Computed values

crystal	symmetry	experiment	functional	remark	result
NbIr	P4/mmm, tetragonal	-	the RPA on formation and cohesion (on PBEsol's orbitals)	-	formation energy by the RPA -0.58 eV per atom
B20 PdAl	-	PdAl (phase not stated): formation enthalpy = -180 kJ/mol, or -0.95 eV/atom	the RPA on formation and cohesion (on PBEsol's orbitals)	-	formation energy by the RPA -0.94 eV per atom; cohesive energy by the RPA 4.31 eV per atom
Be2BPN4	I-4, tetragonal	-	the RPA on formation and cohesion (on PBE's orbitals)	-	formation energy by the RPA -1.11 eV per atom; cohesive energy by the RPA 5.43 eV per atom
Ti5As6	P-31m, trigonal	-	the RPA on formation and cohesion (on PBEsol's orbitals)	from hcp Ti and grey As	formation energy by the RPA -0.82 eV per atom
ZrPtGe	F-43m, cubic	-	the RPA on formation and cohesion (on PBEsol's orbitals)	from hcp Zr	formation energy by the RPA -1.04 eV per atom
Ni2TiAl	Fm-3m	-	the RPA on formation and cohesion (on PBEsol's orbitals)	from hcp Ti	formation energy by the RPA -0.60 eV per atom
YScPt2	Pmmn, orthorhombic	-	the RPA on formation and cohesion (on PBEsol's orbitals)	-	formation energy by the RPA -1.23 eV per atom
BaCaAs	I4/mmm, tetragonal	-	the RPA on formation and cohesion (on PBEsol's orbitals)	-	formation energy by the RPA -1.08 eV per atom; cohesive energy by the RPA 3.12 eV per atom
SrTiN2	P4/nmm, tetragonal	-	the RPA on formation and cohesion (on PBEsol's orbitals)	from hcp Ti	formation energy by the RPA -1.42 eV per atom
CrB-type strontium monogermanide	-	-	the RPA on formation and cohesion (on PBEsol's orbitals)	-	formation energy by the RPA -0.66 eV per atom; cohesive energy by the RPA 3.24 eV per atom
double perovskite lanthanum magnesium titanate	-	-	the RPA on formation and cohesion (on PBEsol's orbitals)	from hcp Ti	formation energy by the RPA -3.47 eV per atom
MgOsGe2	Cmcm, orthorhombic	-	the RPA on formation and cohesion (on PBEsol's orbitals)	-	formation energy by the RPA -0.16 eV per atom; cohesive energy by the RPA 4.36 eV per atom